Computed values

crystal; space group; method; result
GdC2; I4/mmm; B3LYP; V/N 15.0 Å³/atom
pyrite-type PtSb2; Pa-3; GGA-PBE; compression modulus 105 GPa